Calculated properties

triclinic C15H14Br2O4 (P-1, no. 2) | r2SCAN+rVV10 | average Bader charge of C: 0.27 e | average Bader charge of H: 0.05 e | average Bader charge of O: -1.15 e | average Bader charge of Br: -0.10 e
orthorhombic ScCmO3 (Pnma, no. 62) | r2SCAN meta-GGA | average Bader charge of Sc: 2.07 e | Bader partial charge averaged over Cm sites: 2.09 e | average Bader charge of O: -1.39 e
tetragonal Ti4PdZn5 (P4/mmm, no. 123) | r2SCAN meta-GGA | average Bader charge of Ti: 1.09 e | average Bader charge of Pd: -0.64 e | average Bader charge of Zn: -0.75 e
triclinic Sr10Mg5W4MoO30 (P-1, no. 2) | r2SCAN meta-GGA | average Bader charge of Sr: 1.64 e | average Bader charge of Mg: 1.76 e | average Bader charge of W: 3.13 e | average Bader charge of Mo: 2.87 e | average Bader charge of O: -1.35 e
trigonal Cs3CaIn2Br9 (P-3m1, no. 164) | r2SCAN+rVV10 | average Bader charge of Cs: 0.88 e | average Bader charge of Ca: 1.54 e | average Bader charge of In: 1.14 e | average Bader charge of Br: -0.72 e
GdCu2ScO2Se2 (P4mm) | r2SCAN meta-GGA | average Bader charge of Gd: 2.03 e | average Bader charge of Cu: 0.35 e | average Bader charge of Sc: 2.05 e | average Bader charge of O: -1.35 e | average Bader charge of Se: -1.04 e
orthorhombic CaAgO2 (Pmma, no. 51) | r2SCAN meta-GGA | average Bader charge of Ag: 0.83 e | average Bader charge of Ca: 1.57 e | average Bader charge of O: -1.20 e
hexagonal MgPdAu (P6_3/mmc, no. 194) | r2SCAN meta-GGA | average Bader charge of Mg: 1.63 e | average Bader charge of Pd: -0.48 e | average Bader charge of Au: -1.15 e
monoclinic Ti4CoNiP2 (Pm, no. 6) | r2SCAN meta-GGA | average Bader charge of Ti: 1.40 e | average Bader charge of Co: -1.26 e | average Bader charge of Ni: -1.21 e | average Bader charge of P: -1.56 e
Ba7Nb(BO3)6 (R-3) | r2SCAN meta-GGA | average Bader charge of Ba: 1.63 e | average Bader charge of Nb: 2.53 e | average Bader charge of B: 2.39 e | average Bader charge of O: -1.57 e
orthorhombic V3Cr3Mn2 (Pmmm, no. 47) | r2SCAN meta-GGA | average Bader charge of V: 0.55 e | average Bader charge of Cr: -0.13 e | average Bader charge of Mn: -0.62 e
PtCu6Au3 (P21/m) | r2SCAN meta-GGA | average Bader charge of Pt: -0.49 e | average Bader charge of Cu: 0.29 e | average Bader charge of Au: -0.41 e
hexagonal Mg3Au2In3 (P-62m, no. 189) | r2SCAN meta-GGA | average Bader charge of Mg: 1.59 e | average Bader charge of Au: -1.83 e | average Bader charge of In: -0.37 e
NaLi2PO4 (Pnma) | r2SCAN meta-GGA | average Bader charge of Na: 0.88 e | average Bader charge of Li: 0.90 e | average Bader charge of P: 3.87 e | average Bader charge of O: -1.64 e
orthorhombic Ba5Sr7 (Pmm2, no. 25) | r2SCAN meta-GGA | average Bader charge of Ba: 0.28 e | average Bader charge of Sr: -0.11 e
rhombohedral Sc4In3 (R-3, no. 148) | r2SCAN meta-GGA | average Bader charge of Sc: 1.27 e | average Bader charge of In: -1.70 e
rhombohedral Ba2Au15In2 (R-3m, no. 166) | r2SCAN meta-GGA | average Bader charge of Ba: 1.39 e | average Bader charge of Au: -0.26 e | average Bader charge of In: 0.55 e
rhombohedral Ba2InMoO6 (R-3m, no. 166) | r2SCAN+U | average Bader charge of Ba: 1.62 e | average Bader charge of In: 1.93 e | average Bader charge of Mo: 2.62 e | average Bader charge of O: -1.30 e
Cr3RhP4 (Pm) | r2SCAN meta-GGA | average Bader charge of Cr: 0.99 e | average Bader charge of Rh: -0.06 e | average Bader charge of P: -0.73 e
Ti3Co (Cmcm) | r2SCAN meta-GGA | average Bader charge of Ti: 0.68 e | average Bader charge of Co: -2.04 e
L12 VPd3 | r2SCAN meta-GGA | average Bader charge of V: 1.26 e | average Bader charge of Pd: -0.42 e
Fr2Fe3S4 (Ibam) | r2SCAN+rVV10 | average Bader charge of Fr: 0.80 e | average Bader charge of Fe: 0.97 e | average Bader charge of S: -1.13 e
triclinic Rb6CrF12 (P-1, no. 2) | r2SCAN meta-GGA | average Bader charge of Rb: 0.91 e | average Bader charge of Cr: 2.31 e | average Bader charge of F: -0.65 e
rhombohedral Rb2RuTe3O12 (R-3m, no. 166) | r2SCAN meta-GGA | average Bader charge of Rb: 0.91 e | average Bader charge of Ru: 2.01 e | average Bader charge of Te: 3.45 e | average Bader charge of O: -1.18 e
hexagonal Mg3Pt (P6_3/mmc, no. 194) | r2SCAN meta-GGA | average Bader charge of Mg: 1.48 e | average Bader charge of Pt: -4.44 e
trigonal Sc2Rh12Si7 (P-3, no. 147) | r2SCAN meta-GGA | average Bader charge of Sc: 1.71 e | average Bader charge of Rh: -0.80 e | average Bader charge of Si: 0.88 e
tetragonal Mg2Pt5ZnSi2 (P4/mbm, no. 127) | r2SCAN meta-GGA | average Bader charge of Mg: 1.67 e | average Bader charge of Pt: -1.20 e | average Bader charge of Zn: 0.59 e | average Bader charge of Si: 1.04 e
tetragonal LaIr2Ge (I4_1/amd, no. 141) | r2SCAN meta-GGA | average Bader charge of La: 1.65 e | average Bader charge of Ir: -0.97 e | average Bader charge of Ge: 0.28 e
trigonal CaAgScCl6 (P-31c, no. 163) | r2SCAN+rVV10 | average Bader charge of Ag: 0.68 e | average Bader charge of Ca: 1.59 e | average Bader charge of Sc: 2.01 e | average Bader charge of Cl: -0.71 e
monoclinic CrTiO4 (P2_1/c, no. 14) | r2SCAN+U | average Bader charge of Cr: 2.10 e | average Bader charge of Ti: 2.42 e | average Bader charge of O: -1.13 e
monoclinic In5AtBr4 (C2/m, no. 12) | r2SCAN+rVV10 | average Bader charge of In: 0.66 e | average Bader charge of At: -0.52 e | average Bader charge of Br: -0.70 e
Sc5Rh2PdIn2 (P4/mbm) | r2SCAN meta-GGA | average Bader charge of Sc: 1.48 e | average Bader charge of Rh: -1.91 e | average Bader charge of Pd: -2.02 e | average Bader charge of In: -0.78 e